DFT results

According to r²SCAN+rVV10, trigonal MnSeF (No. 156) has a volume per atom of 17 Å³/atom. According to r2SCAN meta-GGA, Y2CoRu3P4 (C222) (+2% biaxial strain in the (001) plane, other dimensions held) has a mean nearest-neighbour (NN) spacing of 2.465 Å, a shortest bond length from Co to its first coordination sphere of 2.306 Å and a distance from cobalt to the furthest atom in its first coordination sphere of 2.306 Å.